First-principles data

When a free-standing (001) film of 6 cation layers cut from brookite (Pbca) TiO2 (indexed on a 9.2 × 5.4 × 5.1 Å cell, with 7 H2O taken up on each face per 50 Å² cell) is calculated with r²SCAN+rVV10 (remark: not checked against measurements; these methods wrongly put other TiO2 phases below rutile), the E − E(bulk P42/mnm rutile + free H2O) at 0 K is -267.6 meV per cation and the relative energy of the corresponding bulk phase (bulk rutile, P42/mnm, taken as zero) is -15.8 meV per cation.